Simulation summary

[DFT (PBEsol)] TiPdSi (space group P6_3mc): V/N = 14.8 Å³/atom
[SevenNet-l3i5 (machine-learned potential)] Pb2Cd2Se3Te (space group Pm): V/N = 36.8 Å³/atom